Computed values

Crystal, Symmetry, Functional, Atomic volume [Å3/atom]
V3CrCa4O12, I4_1/a, r2SCAN+U, 12.5